First-principles data

PET-OMat-S (machine-learned potential) run on monoclinic Li2AlGaSe4 (#7) finished: Hill shear modulus = 18.68 GPa, VRH Young's modulus = 47.83 GPa, highest Γ-point phonon frequency of the simulation cell = 369.0 cm⁻¹, Poisson's ratio from the Hill-averaged bulk and shear moduli = 0.280, longitudinal acoustic velocity (polycrystalline average) = 4.062 km s⁻¹, speed of sound (shear waves, polycrystal) = 2.244 km s⁻¹
DFT-PBEsol run on tetragonal Ti2In5 (#127), Zr_Ti, 25% Zr finished: DOS near E_F (about ±0.4 eV) = 0.644 states/eV per atom
DFT-r2SCAN run on orthorhombic Hf3NiGe2 (1 0 0) (#62), 10.6 Å film finished: DOS near E_F (about ±0.2 eV) = 0.615 states/eV per atom
sX-LDA run on orthorhombic MgCd2Te3 (1 1 0) (#36), 9.0 Å film finished: calculated smallest direct gap = 2.367 eV